{"formula": "ClF3/TiN(111) (Ti-terminated, clean)", "case": "coverage 1.08 per nm², reacted: split into Cl (on Ti) and 3 × F (on Ti), 3 Cl-F bonds opened", "xc": "r²SCAN+rVV10", "remark": "may include a change of the slab's magnetic state; the slab's magnetism is unchecked; the slab's magnetism is probably much exaggerated", "adsorbate Bader charge (all original atoms) [e]": -3.21, "change in work function on adsorption (ΔΦ) [eV]": -0.19, "absolute net spin population of the adsorbate from Hirshfeld analysis [μ_B]": 0.11}
{"formula": "trisilylamine adsorbed on bare Ru(0001)", "case": "coverage 0.99 per nm², reacted: split into Si3NH6 (on Ru) and 3 × H (on Ru), 3 Si-H bonds opened", "xc": "r²SCAN+rVV10", "adsorbate Bader charge (all original atoms) [e]": -0.12, "change in work function on adsorption (ΔΦ) [eV]": -0.41}
{"formula": "AlHMe2 adsorbed on bare Co(0001)", "case": "coverage 1.19 per nm², reacted: split into AlCH3 (on Co), H (on Co) and CH3 (on Co), 1 Al-H and 1 Al-C bonds opened", "xc": "r²SCAN+rVV10", "adsorbate Bader charge (all original atoms) [e]": 0.32, "change in work function on adsorption (ΔΦ) [eV]": -0.79, "absolute net spin population of the adsorbate from Hirshfeld analysis [μ_B]": 0.16}
{"formula": "TMI on a clean Ir(111) surface", "case": "coverage 0.98 per nm², reacted: split into InCH3 (on Ir) and 2 × CH3 (on Ir), 2 In-C bonds opened", "xc": "r²SCAN+rVV10", "adsorbate Bader charge (all original atoms) [e]": 0.38, "change in work function on adsorption (ΔΦ) [eV]": -0.98}